compound & functional & remark & result \\
\hline
reaction Sc(CH3CH(CH2)CH3)Cp2* + H* → ScCp2* + CH3CH(CH3)CH3* on Al/Sc-terminated Al3Sc(111) & harmonic transition-state theory on r2SCAN+rVV10//rev-vdW-DF2 & the same calculation in rev-vdW-DF2 missed its lab check on barriers; a pose with a barely broken bond is lower & common logarithm of the rate constant of the forward reaction in s⁻¹ per site, at 200 °C and unit coverages 1.8; common logarithm of the rate constant of the forward reaction in s⁻¹ per site, at 300 °C and unit coverages 3.9; common logarithm of the rate constant of the forward reaction in s⁻¹ per site, at 400 °C and unit coverages 5.3 \\
the reaction Al(CH3)2* → Al(CH3)* + CH3* on Al-terminated θ-CuAl2(001) & harmonic transition-state theory on RPBE//rev-vdW-DF2 & - & log10(k$_f$/s⁻¹) at 200 °C 12.3; log10(k$_f$/s⁻¹) at 300 °C 12.4; log10(k$_f$/s⁻¹) at 400 °C 12.5; log₁₀(k_−1/s⁻¹), reverse step, per site with θ = 1 for each reacting adsorbate, T = 300 °C 7.9 \\